Ge on Ga's site near the interface of amorphous HfO2 on amorphous InGaZnO4, 2.9 Å into the amorphous InGaZnO4 from interface 1 by HISS (remark: one site in one model; shallow levels aren't counted) => stable charge state q for any EF in the a-InGaZnO₄ gap 1 e
interstitial Na near the interface of amorphous Al2O3 on amorphous InGaZnO4, 1.6 Å into the amorphous InGaZnO4 from interface 1, bonded to 4 O at charge +1 by r2SCAN meta-GGA (remark: one site in one model; shallow levels aren't counted) => stable charge state q for any EF in the a-InGaZnO₄ gap 1 e